First-principles data

Heusler Rh2CuSn (space group Fm-3m), dilute Ni solute
functional: r²SCAN
remark: it replaces Cu
enthalpy of dissolution per solute atom at saturation: 0.01 eV
ΔV: 0.0 Å³ per solute atom
μ_solute: 1.1 μB